DFT results

[r2SCAN+rVV10 with HSE06 band edges] monoclinic AgInSeS (Cc, no. 9), v_{In} (remark: further charges may be stable): ZPL energy for electron capture by the 0 charge state = 0.62 eV, relaxation energy E_rel (electron capture, initial charge 0) = 0.13 eV, peak emission energy E_em for electron capture at charge 0 (if radiative) = 0.49 eV, PL band width W(300 K) for electron capture by the 0 state = 0.20 eV
[r2SCAN+rVV10 with HSE06 band edges] monoclinic PdSe2 (P21/c, no. 14), Br_{Se}, in the growth that favours it most (remark: further charges may be stable): formation energy (charge 0, Fermi level at VBM) = 1.57 eV, formation energy (charge -1, Fermi level at VBM) = 2.33 eV